DFT results

r2SCAN+rVV10 run on Y-doped layered hexagonal GaN (16.7% of cation sites, layers held flat), clamped to the wurtzite phase's (0001) plane at -3% biaxial strain, one quasi-random Ga40Y8N48 cell finished: effective coordination number of Ga = 3.3, mean bond length of Ga = 1.864 Å, effective coordination number of Y = 4.0, mean bond length of Y = 2.223 Å, effective coordination number of N = 2.9, mean bond length of N = 1.880 Å
r2SCAN+rVV10 run on unsupported 3-cation-layer HfO2 (111) slab cleaved from the centrosymmetric orthorhombic Pbcn phase, indexed on a 4.9 × 5.7 × 5.2 Å cell, bare (remark: not checked against measurements; it may have no barrier to the lower form; only metastable) finished: mean bond length in cation layer 1 (counted from the surface, mean of both faces) = 2.044 Å, mean bond length in cation layer 2 (counted from the surface, mean of both faces) = 2.078 Å
HSE06 on r2SCAN geometries run on amorphous In-Ga-Zn oxide (In:Ga:Zn = 1:2:1), In atom (bonded to 6 O at 2.06 to 2.50 Å), defect-free, quenched sample 4 (remark: such values missed their lab check, which had only other elements; a learned potential made the glass) finished: quadrupole coupling C_Q of ¹¹⁵In = 237 MHz
harmonic transition-state theory on r2SCAN+rVV10//rev-vdW-DF2 run on the reaction SiF* → F* + Si* on Si-terminated TaSi2(10-12) (remark: the same calculation in rev-vdW-DF2 missed its lab check on barriers; the surface itself rearranges; the barrier may be too low, as DFT didn't follow the whole path; a much lower path may exist) finished: log10 of the forward rate constant in s⁻¹ (200 °C) = -2.4, log10 of the forward rate constant in s⁻¹ (300 °C) = 0.3, log10 of the forward rate constant in s⁻¹ (400 °C) = 2.2, log10 of the backward rate constant in s⁻¹ (300 °C, per site at unit coverages) = 3.0
r²SCAN run on β-Ga2O3 [C2/m, #12], Cr incorporated on the Ga sublattice, on the Ga site with 4 O neighbours at a mean 1.84 Å, net spin 1 μB at charge +2 and 2 μB at charge +1, in a metastable form at charge +1 (remark: the host also self-traps holes; such barriers missed their lab check, and real ones can be far lower) finished: classical capture barrier from the configuration-coordinate curves (hole capture at charge +1) = 0.02 eV, Marcus capture barrier (hole capture at charge +1) = 0.03 eV
r²SCAN run on interstitial molecular O2 in low-density amorphous InGaZnO4 (ρ = 5.24 g/cm³), charge -1, as a superoxide ion, with O bonded to Zn at 2.10 Å, In at 2.45 Å, and O bonded to In at 2.34 Å (remark: a learned potential made the glass) finished: O-O bond length = 1.323 Å, highest harmonic wavenumber of the defect's atoms, with the host held = 1170 cm-1, mean Bader charge of that O = -0.38 e
r2SCAN on r2SCAN+rVV10 geometries run on clean (-111) face of ZrO2 in the monoclinic phase, surface O atom (bonded to O and 3 Zr; 2.5 Å below the adsorbate-free surface's top heavy atom; O-O 1.48 Å, O-Zr 2.20 to 2.68 Å) beside reacted F2 (split into 2 × F (on Zr)), coverage 0.75 per nm² (remark: other products may be lower; less sure, as electrons probably drifted into a level that the hole pulls down) finished: Bader charge of O (with the core hole, counting its charge) = -0.41 e
r²SCAN run on Σ17 (334) symmetric tilt CSL boundary about the [1-10] axis in fcc Al finished: radius of the largest interstitial hole, to the nearest nucleus = 2.29 Å
r2SCAN with semicore states run on a-InGaZnO (In:Ga:Zn = 2:1:2), O atom (bonded to 2 In and 1 Ga at 1.81 to 2.13 Å), defect-free, quenched sample 4 (remark: such values missed their lab check; a learned potential made the glass) finished: quadrupole coupling C_Q of ¹⁷O = 5.34 MHz
ωB97M-V//ωB97X-D3(BJ) run on the gas-phase ligand exchange SiCl4 + AlI3 → SiCl3I + AlClI2 (remark: not checked against measurements) finished: activation enthalpy at 298 K (from separated reactants, singlet path) = 73.2 kJ/mol
r²SCAN run on (Zn, Nb)-codoped w-GaN with Zn on 33.3% and Nb on 16.7% of cation sites, stress-free, one quasi-random Ga24Zn16Nb8N48 cell (remark: the same calculation in r2SCAN+rVV10 missed its lab check) finished: optical permittivity perpendicular to c = 6.58, optical permittivity along c = 6.95
r2SCAN on r2SCAN+rVV10 geometries run on SiO2 (amorphous, densified), one CH4 molecule, at one cell's lowest site, centred 2.91 Å from the nearest atom of the undisturbed glass, closest contact H to O 2.46 Å (remark: not checked against measurements; the glass is a bond-switching model) finished: solution energy (from the free gas, negative if bound) = 0.15 eV
PBEsol + dilute-defect thermodynamics run on orthorhombic PdSi [Pnma, #62], Pd antisite on the Si site (remark: not checked against measurements) finished: effective (Arrhenius) formation energy at 300 °C (stoichiometric crystal) = 1.60 eV, effective (Arrhenius) formation energy at 300 °C (0.2 at.% excess Pd) = -0.02 eV, effective (Arrhenius) formation energy at 300 °C (0.2 at.% excess Si) = 3.26 eV
rev-vdW-DF2 run on clean molybdenum (110) surface, ordered monolayer of the thiol C12H10S (R-SH → RS* + ½ H2, R = biphenyl-4-yl), 4.77 molecules per nm², 2 per cell (remark: not checked against measurements) finished: reaction energy per molecule (from the uncoated surface and the gas, negative if favourable) = -3.19 eV, reaction energy per area (from the uncoated surface and the gas, negative if favourable) = -15.2 eV/nm², work function of the uncoated surface = 4.83 eV
HSE06 on r2SCAN geometries run on a-InGaZnO (In:Ga:Zn = 5:1:6), Zn atom (neighbours O at 1.91, 1.94, 1.96 and 2.37 Å; nearest metal Zn at 2.72 Å; 3.84 Å from the defect) at an O vacancy holding one H (charge 0; as H on metal; the missing O was bonded to 3 In and 1 Zn; nearest metals Zn at 1.9 Å, In at 2.5 Å, Zn at 2.6 Å, In at 2.6 Å and In at 2.8 Å) (remark: not checked against measurements; a learned potential made the glass; the structure isn't a minimum in HSE06; it may ionize in a larger cell; the isotropic part lacks core polarization; this form is never the stable one in HSE06) finished: isotropic ⁶⁷Zn hyperfine coupling = 121 MHz, principal ⁶⁷Zn hyperfine value (smallest in size) = 115 MHz, principal ⁶⁷Zn hyperfine value (middle in size) = 117 MHz, principal ⁶⁷Zn hyperfine value (largest in size) = 130 MHz
r2SCAN-D4//ωB97X-D3(BJ) run on the gas-phase ion-pair formation e⁻ + S(OMe)2 → S(OMe)⁻ + OCH3⁺ (rearranged) + e⁻ (remark: not checked against measurements) finished: thermochemical threshold energy at 0 K = 8.38 eV
r2SCAN+rVV10//rev-vdW-DF2 run on elementary step cyclo[CH2CH2CH2CH2CH2]* → cyclo[CH2CH2CH2CH2CH]* + H* on the W(110) surface (remark: the same calculation in rev-vdW-DF2 missed its lab check) finished: activation barrier from the adsorbed reactant = 0.53 eV, energy of the transition state relative to the gas-phase reactant = -0.16 eV
RPBE run on the Zr adatom on Si-terminated C49 ZrSi2(021), ideal cut (remark: the same calculation in r2SCAN missed its lab check on pure metals' adatoms; a lower form of the defect may exist; uses lower magnetic states in which it wasn't relaxed; another, rearranged cut of this plane is lower; this ideal face wouldn't be stable in equilibrium) finished: migration barrier (along [100]) = 1.29 eV, activation energy of diffusion, formation plus migration (along [100], stoichiometric crystal at 300 °C) = 3.09 eV
optB88-vdW//rev-vdW-DF2 run on Mo(OH)Cl4 adsorbed on Mo/N-terminated β-Mo2N(001) (remark: the same calculation in rev-vdW-DF2 missed its lab check) finished: formation energy (against Mo(s), HCl(g), H2O(g) and H2(g)) = -7.46 eV
ωB97X-D3(BJ) run on gaseous MoF5Cl⁻, doublet, anion of: chloropentafluoromolybdenum finished: zero-point energy = 0.322 eV, lowest harmonic wavenumber = 98 cm-1, highest harmonic wavenumber = 684 cm-1
r²SCAN run on cubic Al3Sc [Pm-3m, #221], substrate-free layer, 3.03 nm thick, parallel to the (110) plane, 21 atomic layers, both faces Al-terminated, 300 K, current along [001], by projection on atomic spheres finished: share of the ballistic conductance (layer 1 from the top, Al) = 3.4 %, share of the ballistic conductance (layer 2 from the top, Al/Sc) = 9.2 %, share of the ballistic conductance (layer 3 from the top, Al) = 2.0 %, share of the ballistic conductance (layer 4 from the top, Al/Sc) = 7.7 %, share of the ballistic conductance (layer 5 from the top, Al) = 2.1 %, share of the ballistic conductance (layer 6 from the top, Al/Sc) = 7.3 %
ωB97M-V/SMD//B3LYP-D4 run on the aqueous cleavage of the Ga-N bond of [Ga(OH)3-NH2]⁻ (a cluster model of GaN in an alkali) by H3PO4, 3 further explicit waters, etchant at 1 mol/L, a path on which the metal first binds the new group (remark: this method missed its lab check; includes the metal's uptake of water; the metal may hold too few waters) finished: Gibbs energy of the reactant complex relative to the separated reactants (25 °C) = -83.6 kJ/mol, Gibbs energy of the first transition state relative to the separated reactants (Ga-O forms, 25 °C) = -74.5 kJ/mol, Gibbs energy of the intermediate relative to the separated reactants (with the bond whole and a new group other than water on the metal, 25 °C) = -101.1 kJ/mol, Gibbs energy of the second transition state relative to the separated reactants (Ga-N breaks, 25 °C) = -67.6 kJ/mol, Gibbs energy of the product complex relative to the separated reactants (25 °C) = -97.5 kJ/mol
scalar-relativistic ωB97M-V run on an isolated pair of neutral V and Cr atoms, lowest electronic state found, classical scattering by the repulsive part of the potential, by centre-of-mass energy (remark: not checked against measurements) finished: momentum-transfer cross section (at 100 eV) = 2.75 Å², momentum-transfer cross section (at 300 eV) = 1.76 Å², momentum-transfer cross section (at 1000 eV) = 0.984 Å², momentum-transfer cross section (at 3000 eV) = 0.488 Å²
detailed balance with unit sticking on optB88-vdW//rev-vdW-DF2 run on cyclo[CH2CH2CH2CHCH] adsorbed on Ru(10-15) (remark: the same calculation in rev-vdW-DF2 missed its lab check on binding energies) finished: log10 of the desorption rate constant in s⁻¹ (200 °C) = -2.5, log10 of the desorption rate constant in s⁻¹ (300 °C) = 1.0, log10 of the desorption rate constant in s⁻¹ (400 °C) = 3.4